Calculated properties

Within our DFT code (PBE), Pd(100)|MgO|NiO|MgO at +1.7% strain is found to have a workfunction of 3.33 eV, an ordering energy of 164 meV, a film stress of -12.6 N/m and an interface separation work (W$_{sep}$) of 0.880 J/m2.
Ag(100)|MgO|MgO|NiO at −0.4% strain was studied in our DFT code (PBE), where its workfunction equals 4.18 eV, its ordering energy equals 136 meV, its film stress equals -0.699 N/m and its interface separation work (W$_{sep}$) equals 0.402 J/m2.
Au(100)|NiO|MgO at −1% strain was studied in our DFT code (r2SCAN), where its workfunction equals 3.04 eV, its ordering energy equals 120 meV, its film stress equals 2.19 N/m and its interface separation work (W$_{sep}$) equals 0.763 J/m2.
Within VASP (PBE+U), Ag(100)|NiO|NiO at −0.6% strain is found to have a workfunction of 3.53 eV, an ordering energy of 45.2 meV and an interface separation work (W$_{sep}$) of 0.429 J/m2.